With HISS, we obtain for γ'-MoC a mean atomic volume of 10.1 Å^3/atom.
With HISS, we obtain for In2TaAsO8 (No. 65) (using the Ga2TaAsO8 cell parameters) a calculated E_g (direct) of 4.819 eV.
With rev-vdW-DF2, we obtain for PtSnTe3S (No. 156) (+1% uniaxial deformation along [11-20]) a mean atomic volume of 26.8 Å^3/atom.
Calculations on SnSi7 (Cmm2) with PET-OMAD-S (machine-learned potential) yield a mean atomic volume of 22.8 Å^3/atom.
With GGA-PBEsol, we obtain for RaSrS2 (No. 166) an average high-frequency dielectric constant of 4.921, a static refractive index n(0) averaged over directions of 2.218 and an optical birefringence (extraordinary minus ordinary) of 0.016.
Calculations on ZnCdSSe (No. 8) with r2SCAN meta-GGA (remark: without LO-TO splitting) yield a top zone-centre optical mode of 297 cm-1.
With HSEsol, we obtain for Cu2GaAlO4 (P-3m1) (at 4 GPa) a calculated E_g (direct) of 3.814 eV.
Calculations on TiCu2 (No. 63) with PBEsol+SOC yield a near-Fermi-level density of states (DOS, window half-width ≈ 0.2 eV) of 0.543 states/eV per atom.
With rVV10, we obtain for Pt3S4O2 (No. 146) a mean atomic volume of 16.6 Å^3/atom.
With r2SCAN meta-GGA, we obtain for SrZrPd2 (No. 123) ((001) biaxial strain, ε = -1.5%) a lowest zone-center optical phonon frequency (negative if imaginary) of 65.44 cm-1.
With r2SCAN meta-GGA, we obtain for antiperovskite Co4N (+2% uniaxial deformation along [111]) a mean atomic volume of 10.2 Å^3/atom.
Calculations on Y3Rh2Ag (No. 123) ((001) biaxial strain, ε = +1.5%) with PET-OMAD-S (machine-learned potential) yield a mean atomic volume of 20.8 Å^3/atom.
With r²SCAN+D3(BJ), we obtain for CdAt2 (No. 166) a lowest zone-center optical phonon frequency (negative if imaginary) of 38.35 cm-1.
With r2SCAN meta-GGA, we obtain for chalcopyrite CdGeP2 (ε = -1.5% along [001], all other strain components zero) (remark: without LO-TO splitting) a top zone-centre optical mode of 392 cm-1.
With HSE06 hybrid DFT, we obtain for TaNb2AsP2 (Imm2) a calculated E_gap of 0.00 eV.
With r2SCAN meta-GGA, we obtain for stannite Cu2CdGeTe4 a mean atomic volume of 28.7 Å^3/atom.